## h-BN (P63/mmc), H on N's site
r²SCAN+rVV10 results
distance from the H atom to its nearest neighbour, B (charge +2): 1.43 Å
displacement of the H atom from the lattice site (charge +2): 0.24 Å
distance from the H atom to its nearest neighbour, B (charge 0): 1.19 Å
displacement of the H atom from the lattice site (charge 0): 1.46 Å
distance from the H atom to its nearest neighbour, B (charge -1): 1.18 Å
displacement of the H atom from the lattice site (charge -1): 1.54 Å